DFT results

* Sn$_2$PbS$_3$ (P$\bar{3}$m1), In substitutional on Pb, 1 in 4: mBEEF theoretical ε(lowest unoccupied) − ε(highest occupied) 0.000 eV
* chalcopyrite cadmium silicon diarsenide, Ni substitutional on Cd, 1 in 8: HSE06 theoretical ε(lowest unoccupied) − ε(highest occupied) 0.000 eV, total magnetic moment per cell 1.999 μ_B, maximum local spin moment 1.149 μ_B
* inverse perovskite InTi$_3$N, P substitutional on N, 1 in 8: PBEsol theoretical ε(lowest unoccupied) − ε(highest occupied) 0.000 eV
* ZnSb$_2$Te (R3m), neutral antisite Zn on the Te sublattice, 28-atom cell: HSE06+D3(BJ) theoretical ε(lowest unoccupied) − ε(highest occupied) 0.000 eV
* TaSnO$_3$ (C2): r²SCAN theoretical ε(lowest unoccupied) − ε(highest occupied) 0.038 eV
* Sn$_2$ZnCa$_4$ (R$\bar{3}$m), neutral Ca-site vacancy (5-fold site), 28-atom cell: HISS theoretical ε(lowest unoccupied) − ε(highest occupied) 0.000 eV
* TiAgScS$_4$ (Imma), Ga substitutional on Ti, 1 in 4: r²SCAN theoretical ε(lowest unoccupied) − ε(highest occupied) 0.000 eV
* zirconium triselenide (P2$_1$/m), Bi substitutional on Se (site 3 of 3), 16.7% Bi: r²SCAN+D3(BJ) theoretical ε(lowest unoccupied) − ε(highest occupied) 0.000 eV
* beta-As2Te3 (R-3m), Au substituting for Te (3-fold site), 1 in 21: HSE06 theoretical ε(lowest unoccupied) − ε(highest occupied) 0.000 eV
* ordered BiSbS$_{1.5}$Te$_{1.5}$ (C2/m), neutral Te-site vacancy (6-fold site), 30-atom cell: r²SCAN theoretical ε(lowest unoccupied) − ε(highest occupied) 0.000 eV
* Pt5S4Se6 (P3m1), Nb substituting for Pt (site 4 of 5), 20% Nb: HSE06+D3(BJ) theoretical ε(lowest unoccupied) − ε(highest occupied) 0.000 eV
* H$_4$CuBO$_4$Cl (P4/n), Al substitutional on B, 1 in 4: HSE06 theoretical ε(lowest unoccupied) − ε(highest occupied) 3.670 eV, total magnetic moment per cell 4 μ_B, maximum local spin moment 0.805 μ_B